{"compound": "Sr16Y7Bi8GeO48", "space_group": "P1", "method": "r2SCANh", "remark": "the magnetic order is undecided", "net magnetic moment μ [Bohr magnetons per atom]": 0.01}
{"compound": "rock-salt MgSe", "space_group": "Fm-3m", "method": "HSE06", "net magnetic moment μ [Bohr magnetons per atom]": 0.00}
{"compound": "monoclinic B4C", "space_group": "#8", "method": "r2SCAN+rVV10", "net magnetic moment μ [Bohr magnetons per atom]": 0.00}
{"compound": "tetragonal AlSmSrO4", "space_group": "#107", "method": "r2SCAN+rVV10", "remark": "4f moments left out", "net magnetic moment μ [Bohr magnetons per atom]": 0.00}
{"compound": "orthorhombic PtSr4", "space_group": "#64", "method": "r2SCAN", "net magnetic moment μ [Bohr magnetons per atom]": 0.00}
{"compound": "monoclinic Ta16Sc15YO64", "space_group": "#5", "method": "r2SCAN", "net magnetic moment μ [Bohr magnetons per atom]": 0.00}
{"compound": "SrLa2Te4", "space_group": "I-42d", "method": "r2SCAN", "net magnetic moment μ [Bohr magnetons per atom]": 0.00}
{"compound": "tetragonal Rh4Ni2Ce2B", "space_group": "#139", "method": "r2SCAN", "net magnetic moment μ [Bohr magnetons per atom]": 0.00}